DFT results

[PBEsol ΔSCF on r2SCAN geometries] baddeleyite-type HfO₂, Lu-for-Hf substitution neighboring a Nb-for-Hf substitution, charge 0, atom: O with 1 Nb at 1.89 Å, 1 Hf at 2.18 Å and 1 Lu at 2.21 Å, 1.9 Å from the defect (remark: such values missed their lab check): O 1s XPS chemical shift vs. the equivalent site in the defect-free crystal = 0.17 eV, ΔEB(O 1s) relative to the perfect-crystal O site average = -0.06 eV